DFT results

HSE06 at r²SCAN's lattice gives a carbon–phosphorus defect pair (C_Si–P_Si) in beta-Si3N4 (charge state -3, C1 symmetry) (remark: the defect has a further local mode, which wasn't calculated; further local modes may be missing) a bond length P-N (the shortest at the defect) of 1.527 Å and a mean distance from C to 2 N neighbours (for the defect's C) of 1.508 Å.
ωB97M-V/C-PCM//B3LYP-D4 predicts that the Ta–O bond-breaking reaction with two HF in aqueous etching of Ta2O5, modeled by the TaO(OH)2-OTaO(OH)2 cluster (microsolvated by 3 additional H2O, c(preassociated etchant) = 1 mol/L, entering ligand first adds to the metal center) (remark: this method missed its lab check; includes the metal's uptake of water; the metal may hold too few waters; forms with a further bridge, which can be much lower, were left out) has a Gibbs energy of the fourth transition state relative to the separated reactants (2 H transfers, 25 °C) of -133.5 kJ/mol, a Gibbs energy of the fourth intermediate relative to the separated reactants (with the bond whole and a new group other than water on the metal, 25 °C) of -201.2 kJ/mol, a Gibbs energy of the fifth transition state relative to the separated reactants (2 H transfers, 25 °C) of -142.5 kJ/mol, a Gibbs energy of the fifth intermediate relative to the separated reactants (with the bond whole and a new group other than water on the metal, 25 °C) of -144.3 kJ/mol and a Gibbs energy of the product complex relative to the separated reactants (25 °C) of -196.3 kJ/mol.
PBE0-D3(BJ) gives gaseous BMe2(OCH2CF3) a dipole moment of 2.19 D, a HOMO energy of -8.58 eV, a theoretical HOMO-LUMO gap of 8.31 eV, a zero-point energy of 331.3 kJ/mol, a standard entropy at 298 K of 418 J/(mol K) and a harmonic wavenumber of the strongest infrared band of 1387 cm-1.
B2GP-PLYP-D3(BJ)//ωB97X-D3(BJ) predicts that the gas-phase dissociative electron attachment e⁻ + MoCp(NH2)2 → Mo(NH2)2⁻ + Cp (remark: not checked against measurements; a ground state's spin is unsure; spin-contaminated) has a thermochemical threshold energy at 0 K of 3.15 eV.
r²SCAN on r²SCAN+rVV10 geometries gives an N atom (in C2H6N; bonded to 2 C, and to Si of the surface) of the adsorbed product of the step Si-H* + HfCp(NMe2)3 → Si-NMe2* + HfH(C5H5)(NMe2)2 on Si(100)-(2×1):H with H–Si–Si–H dimers (coverage = 0.85/nm2) (remark: the product may have lower forms) a Bader charge of N (ground state) of -1.56 e, a Bader charge of N (with the core hole, counting its charge) of -1.35 e and an adsorbate's gain of Bader electrons with the core hole (which overstates the charge transfer) of 0.25.
r²SCAN+rVV10 gives a vacuum-separated ZrO2 (100) slab containing 6 cation planes and constructed from the non-centrosymmetric orthorhombic structure (space group Pca2_1) (P ∥ c, 2 H2O(ads) per face, 26 Å² cell) (remark: not checked against measurements) an effective coordination number in cation layer 1 (counted from the surface, mean of both faces) of 6.5, an effective coordination number in cation layer 2 (counted from the surface, mean of both faces) of 6.6 and an effective coordination number in cation layer 3 (counted from the surface, mean of both faces) of 6.7.
DFT-LDA gives monoclinic P21/c Hf0.5Zr0.5O2 co-doped with Gd (6.25%) and Ta (6.25%) on the cation sublattice (zero stress, one Hf14Zr14Gd2Ta2O64 special quasirandom structure (SQS)) (remark: not checked against measurements) a mean optical permittivity of 5.18.
PBE0-D3(BJ)//ωB97X-D3(BJ) predicts that the reaction GeCl2(CO)(g) → GeCl2(g) + CO(g) (remark: not checked against measurements) has a bond dissociation energy at 0 K of 0.16 eV.